Calculated properties

We ran HSE06 on r2SCAN geometries on a single Ag interstitial in amorphous SiOₓ, x = 1.5 (charge q = +1, EF − E_VBM = Eg/2, mean of the per-cell minimum-energy sites) (remark: not checked against measurements; the glass is a bond-switching model) and found that its E_sol vs. isolated Ag atom is -0.11 eV.

We ran HSE06-D3//r2SCAN+rVV10 on SiH3(NMe2) adsorbed on Si(100)-(2×1), with one Br on each dimer atom (molecular adsorbate, areal density 0.85 nm⁻²) (remark: not checked against measurements) and found that its ΔE_ads (negative means binding) is -0.42 eV.

When an O atom (bonded to 4 Zn; 3.47 Å from the defect) at interstitial H (charge -1; as H on metal; nearest metals Zn at 1.7 Å, Zn at 1.7 Å, Zn at 1.9 Å, Zn at 3.1 Å and Zn at 3.2 Å) in amorphous ternary oxide containing indium and zinc in a mole ratio of 1 to 5 is calculated with r2SCAN (remark: not checked against measurements; a learned potential made the glass; usually not the lowest form at this charge; without the cell's charged background, about 0.2 eV higher per unit of positive charge; with the core hole its sign may differ), the initial-state O 1s binding energy relative to the average for oxygen in the defect-free film is -0.23 eV and the initial-state chemical shift of the O 1s XPS binding energy from the same atom's defect-free value is -0.39 eV.

When the lithium interstitial (Li(i)) in Ge4SeS3 in P-1 (alloy with an ordered atomic arrangement) is calculated with r2SCAN+rVV10 with HSE06 band edges (remark: a lower state may be missing), the q_max (stable charge states) is 1 e and the minimum stable charge state is 0.00 e.

We ran LAK on r2SCAN geometries on an In atom (bonded to 6 O; to 5 O without the defect; 2.85 Å from the defect) at interstitial H (charge +1; as a hydroxyl; nearest metals In at 2.6 Å, In at 2.6 Å, In at 2.9 Å, In at 3.4 Å and In at 3.5 Å) in amorphous In-Zn oxide (In:Zn = 2:1) (remark: such values missed their lab check, which had only other elements; a learned potential made the glass) and found that its ¹¹⁵In quadrupole coupling C_Q (eQV_zz/h) is -262 MHz.

When nitrogen substituting for oxygen near the interface of amorphous Al2O3 on amorphous InGaZnO4 (1.4 Å from interface 2 in a-Al2O3, coordinated by 3 Al) is calculated with HISS (remark: one site in one model; a metastable level in HSE06; the same calculation in HSE06 missed its lab check), the thermodynamic transition level ε(+1/0) relative to the valence band maximum of amorphous InGaZnO4 is 1.04 eV.

When the Ru(CH2CHCHCH2)(PhEt)/purge/NH3/purge sequence for thermal Ru ALD on Ru(10-11) (doses: 10 Pa for 2 s then 100 Pa for 10 s, with 5 s purges, PhEt: ethylbenzene) is calculated with a mean-field microkinetic model on rev-vdW-DF2 (worse than guessing on published processes) (remark: this model missed its lab check; the precursor already loosens a ligand as it lands; the model has no sink for the precursor's carbon, so any that stays limits growth; by-products leave only because the model's crowding weakens their binding; self-limited growth, with solid C favoured; the cycles swing, perhaps falsely, and their mean is taken), the net growth per cycle (GPC) of Ru at 400 °C is 0.21 atoms/nm².

When the loss of one H atom from adsorbed Hf(NH3)F4 to the Hf/N-terminated HfN(100) surface, leaving Hf(NH2)F4* and H* is calculated with harmonic transition-state theory on optB88-vdW//rev-vdW-DF2 (remark: the same calculation in rev-vdW-DF2 missed its lab check on barriers), the log10 kf(200 °C) in s⁻¹ is 1.9, the log10 kf(300 °C) in s⁻¹ is 3.6, the log10 kf(400 °C) in s⁻¹ is 4.8 and the log10(k_rev/s⁻¹) at 300 °C, per site at unit coverages is -9.7.

We ran r2SCAN+rVV10 on antipolar orthorhombic (Pbca) Hf0.5Zr0.5O2 with Gd on 12.5% of the cation sites and compensating vacancies on 3.12% of the O sites (clamped to the polar phase's (001) plane at -2% biaxial strain, in its own lowest orientation, one quasi-random Hf14Zr14Gd4O62 cell) and found that its average QTAIM atomic charge of Gd is 2.20 e, its average QTAIM atomic charge of Hf is 2.72 e, its average QTAIM atomic charge of Zr is 2.68 e and its average QTAIM atomic charge of O is -1.36 e.

When an extra N atom in amorphous Ta50Si20N30 (mean over cells) is calculated with r2SCAN on a learned potential's geometries (remark: a learned potential made the glass; too high, as those sites weren't relaxed in DFT), the median relative site energy vs. the most stable site, other sites only is 2.18 eV.

We ran r2SCAN molecular dynamics on the Sb knock-on in AlSb (aluminium antimonide) in F-43m (one simulation of a primary knock-on atom with 4 bonds to aluminum, 0 K cell of 144 atoms, launched with 13.1 eV roughly 3° off [100] and 52° from head-on toward a bonded neighbor, launch line passing 2.0 Å from the aluminum atom 4.7 Å ahead) and found that its number of surviving Al vacancies is 0.00, its number of surviving Sb vacancies is 1, its total number of atoms left in interstitial, off-lattice or antisite positions is 2, its number of atoms relocated to another lattice site of their own species is 0.00 and its final displacement of the primary knock-on atom is 5.3 angstrom.

When Ru on Zr's site in monoclinic ZrO2 in P21/c (charge -3, spin 1/2, about C1 symmetry, nucleus: Zr with 7 O at 1.98 to 2.30 Å, 3.65 Å from the atom with the most spin) is calculated with DD-PBE0 on HSE06 geometries (remark: this charge is never the stable one), the Voronoi spin population of the atom is 0.008 electrons.